First-principles data

HISS predicts that an O vacancy with added N near the interface of amorphous SiO2 on amorphous InGaZnO4 (model 2) (6.6 Å into the amorphous InGaZnO4 from interface 1) (remark: one site in one model; a metastable level in HSE06; the glass itself may hold the carrier; includes a wider rearrangement of the stack; an unsure charge correction; the same calculation in HSE06 missed its lab check) has a thermodynamic transition level ε(+4/+3) relative to the valence band maximum of amorphous InGaZnO4 of 2.87 eV.